crystal & space group & method & remark & energy of mixing from Bi2S2Te and Sb2S2Te in the R3m structure [meV/atom] \\
\hline
Bi$_{3}$SbS$_{4}$Te$_{2}$ & Cm, monoclinic & r2SCAN0 & doubtful: it includes the strain energy of another functional's geometry & -8.865 \\
BiSbS$_{2}$Te & Cm, monoclinic & HSE06+D3(BJ) & doubtful: the cell and its end members may not have kept one structure & -0.027 \\